Ir3Au in P4/mmm
functional: PBEsol
ΔHf: 0.2 eV/atom

ZrSn3S7Te in P3m1
functional: SOGGA
remark: doubtful: it includes the strain energy of another functional's geometry
ΔHf: -0.7 eV/atom

MgCd2HgS4 in I-42m
functional: rMS-RPBEl
ΔHf: -0.6 eV/atom

Rh3NiAl4 in P4/mmm
functional: PBEsol
ΔHf: -1.0 eV/atom

PbNb6O16 in Amm2
functional: r2SCAN
ΔHf: -2.8 eV/atom

Co3CuInSn in P3m1
functional: vdW-DF-cx
ΔHf: 0.2 eV/atom

HfPtIn5 in P4/mmm
functional: MS-B86bl
ΔHf: -0.2 eV/atom

PtRh3Al in Imm2
functional: PBEsol
ΔHf: -0.4 eV/atom

HfSe2I2 in P-1
functional: rev-vdW-DF2
ΔHf: -1.0 eV/atom

HfPt2Se5Te in P3m1
functional: rVV10
ΔHf: -0.6 eV/atom

Lu2Co3NiSi4 in Ibam, Ibam order with 50% unlike pairs
functional: r2SCAN
ΔHf: -0.8 eV/atom

Ni2CuIn in P4/mmm
functional: RPA@r²SCAN
ΔHf: -0.1 eV/atom

AuCuPdSn in Ama2
functional: r2SCAN
ΔHf: -0.2 eV/atom

Ti4AlC2O in P-6m2
functional: r²SCAN+rVV10
ΔHf: -1.4 eV/atom

Ni4InSn2Sb in Pmm2
functional: HSE06
ΔHf: -0.2 eV/atom

Co2CuAl3 in P3m1
functional: SevenNet-0 (machine-learned potential)
ΔHf: 0.0 eV/atom

TaIrCoCu in F-43m
functional: r2SCAN
ΔHf: -0.2 eV/atom

Mg3Hg3Se2Te4 in P3m1
functional: HSE06
ΔHf: -0.7 eV/atom

Sc3Sb2Te in P63/mmc
functional: MACE-MPA-0 (machine-learned potential)
ΔHf: -1.0 eV/atom

CoPt4Cu3 in I4/mmm
functional: SOGGA
ΔHf: -0.1 eV/atom

Rb2PbSe2 in Ibam
functional: r2SCAN
ΔHf: -1.0 eV/atom

Zr2ZnN in Cmcm
functional: r2SCAN
ΔHf: -1.2 eV/atom

ZnSi2O5 in C2/c
functional: MACE-MPA-0 (machine-learned potential)
ΔHf: -2.5 eV/atom

Sr4IrAg3 in R-3m
functional: LDA
ΔHf: -0.2 eV/atom